We ran r2SCAN with a full core hole on the O atom (of those within 4 Å) whose 1s level changes most at an O vacancy (charge +2) in amorphous InGaZnO4 (cooled at 3 K/ps) (remark: such values missed their lab check; a learned potential made the glass; some sites aren't minima in HSE06; some sites include a lasting rearrangement of the glass) and found that its site-averaged O K-edge onset shift ΔE_onset for O bonded to 2 In and 2 Ga (4 sites, relative to the same atom in the defect-free cell) is 0.26 eV, its averaged shift in the absorption threshold energy of the O K edge relative to the same atom without the defect, 5 sites bonded to 2 In, 1 Ga and 1 Zn is 0.29 eV, its averaged shift in the absorption threshold energy of the O K edge relative to the same atom without the defect, 3 sites bonded to 3 In is -0.70 eV, its averaged shift in the absorption threshold energy of the O K edge relative to the same atom without the defect, 3 sites bonded to 1 In, 2 Ga and 1 Zn is 0.40 eV, its averaged shift in the absorption threshold energy of the O K edge relative to the same atom without the defect, 4 sites bonded to 1 In, 1 Ga and 1 Zn is -0.44 eV and its averaged shift in the absorption threshold energy of the O K edge relative to the same atom without the defect, 4 sites bonded to 1 In, 1 Ga and 2 Zn is -0.05 eV.